Simulation summary

| crystal | method | remark | thermochemical reaction threshold ΔE(0 K) [eV] |
|---|---|---|---|
| dissociation of an isolated TaI5 molecule into TaI4 and I⁻ upon capture of a free electron | CCSD(T)//ωB97X-D3(BJ) | not checked against measurements | -1.13 |